First-principles data

vdW-DF gives a LuReNiAl(110) slab [F-43m] (8.9-Å-thick slab) (remark: doubtful: it includes the strain energy of another functional's geometry) a surface formation energy of 1.02 J m⁻². PET-OMat-S (machine-learned potential) gives the (11-20) surface of VNbN2 [P-6m2] (5.7 Å film) a surface formation energy of 2.51 J m⁻². PET-MAD-S 1.6 (machine-learned potential) predicts that an InGa2Al2Sb5(11-20) slab [R3m] (6.6-Å-thick slab) has a surface formation energy of 0.58 J m⁻². WC predicts that a TiWAl(001) slab [Fmm2] (20.9-Å-thick slab) (remark: doubtful: it includes the strain energy of another functional's geometry) has a surface formation energy of 2.38 J m⁻². DFT (LDA) gives the (100) surface of TaNbP2 [Imm2] (6.6 Å film) (remark: doubtful: it includes the strain energy of another functional's geometry) a surface formation energy of 3.05 J m⁻². r2SCAN+D3(BJ)-ATM predicts that a W2MoN3(010) slab [Cm] (7.2-Å-thick slab) (remark: doubtful: it includes the strain energy of another functional's geometry) has a surface formation energy of 2.30 J m⁻². DFT-r2SCAN predicts that the (010) surface of ZrSn2 [Fddd] (7.3 Å film) (remark: doubtful: it includes the strain energy of another functional's geometry) has a surface formation energy of 1.05 J m⁻². DFT-PBEsol gives a PbCdS2(100) slab [Pmn21] (5.8-Å-thick slab) a surface formation energy of 0.67 J m⁻². DFT-PBE gives a PbSiGe2(11-20) slab [P3m1] (4.2-Å-thick slab) a surface formation energy of 0.56 J m⁻². As measured, Bi (phase not stated) has a mean surface energy of 0.55 J/m² (523 K, approximate value). WC predicts that an elemental bismuth-I(11-20) slab (6.9-Å-thick slab) has a surface formation energy of 0.52 J m⁻². DFT-PBEsol predicts that a wurtzite mercury(II) telluride(11-20) slab (11.5-Å-thick slab) has a surface formation energy of 0.15 J m⁻². rigid-ion Morse (force field) predicts that a BCT-zinc monoxide(100) slab (5.6-Å-thick slab) has a surface formation energy of 0.94 J m⁻². DFT-PBE gives a ruthenium oxide(100) slab [P42/mnm] (6.7-Å-thick slab) (remark: doubtful: it includes the strain energy of another functional's geometry) a surface formation energy of 1.40 J m⁻². DFT-r2SCAN gives an IrPdSi2(100) slab [Pmn21] (3.5-Å-thick slab) (remark: doubtful: it includes the strain energy of another functional's geometry) a surface formation energy of 1.52 J m⁻². SevenNet-0 (machine-learned potential) predicts that an Al2CS(11-20) slab [R3m] (6.9-Å-thick slab) has a surface formation energy of 0.92 J m⁻². PET-OMAD-S (machine-learned potential) gives a WRuO4(100) slab [Cmmm] (6.8-Å-thick slab) a surface formation energy of 1.25 J m⁻². PBE+D3(BJ) gives an InAl4P3As2(010) slab [Cm] (8.0-Å-thick slab) (remark: doubtful: it includes the strain energy of another functional's geometry) a surface formation energy of 0.94 J m⁻². DFT-PBEsol predicts that a Hg2Zn3S5(11-20) slab [R3m] (5.9-Å-thick slab) has a surface formation energy of 0.35 J m⁻². PET-OMat-S+D3(BJ) (machine-learned potential) predicts that a Sc2AlN3(001) slab [Immm] (18.5-Å-thick slab) has a surface formation energy of 3.11 J m⁻². vdW-DF gives a sodium yttrium tetrafluoride(11-20) slab [R-3m] (5.7-Å-thick slab) a surface formation energy of 0.61 J m⁻². DFT-PBE predicts that a monoclinic zinc tungsten oxide(001) slab (4.9-Å-thick slab) (remark: doubtful: it includes the strain energy of another functional's geometry) has a surface formation energy of 0.53 J m⁻². DFT-PBE gives the (11-20) surface of InAl3P4 [P3m1] (4.0 Å film) a surface formation energy of 0.59 J m⁻². DFT-PBEsol gives a LiMgAs(100) slab [P4/nmm] (7.9-Å-thick slab) a surface formation energy of 0.83 J m⁻². In experiments on Ag (Fm-3m), the mean surface energy is 1.14 J/m² (crystal-vapour). DFT (LDA) gives a 4H hexagonal metallic silver(0001) slab (16.3-Å-thick slab) (remark: doubtful: it includes the strain energy of another functional's geometry) a surface formation energy of 1.18 J m⁻². Experiment gives Au (fcc, Fm-3m) a mean surface energy of 1.4 J/m². revPBE+D3(BJ) predicts that a hcp gold(0001) slab [P63/mmc] (7.3-Å-thick slab) has a surface formation energy of 1.69 J m⁻². DFT-PBE gives a Ti2Pd3(001) slab [Cmcm] (6.8-Å-thick slab) (remark: doubtful: it includes the strain energy of another functional's geometry) a surface formation energy of 1.60 J m⁻². PET-OMat-S (machine-learned potential) gives the (010) surface of In3Al2PAs4 [Cm] (8.4 Å film) a surface formation energy of 0.55 J m⁻². Experiment gives NbC (Fm-3m) a mean surface energy of 2.35 J/m². SevenNet-l3i5 (machine-learned potential) predicts that a rock-salt niobium(IV) carbide(110) slab [Fm-3m] (6.3-Å-thick slab) has a surface formation energy of 2.53 J m⁻². DFT-PBEsol predicts that a Cd3ZnSe4(11-20) slab [P3m1] (4.2-Å-thick slab) has a surface formation energy of 0.26 J m⁻². WC predicts that the (100) surface of Sn3Ge2 [P4/mbm] (4.0 Å film) (remark: doubtful: it includes the strain energy of another functional's geometry) has a surface formation energy of 0.47 J m⁻². DFT-PBE predicts that a SrSiN2(010) slab [P21/c] (3.6-Å-thick slab) (remark: doubtful: it includes the strain energy of another functional's geometry) has a surface formation energy of 1.31 J m⁻². PET-OMat-S (machine-learned potential) gives a MnFe2Co(110) slab [P4mm] (5.9-Å-thick slab) a surface formation energy of 2.45 J m⁻².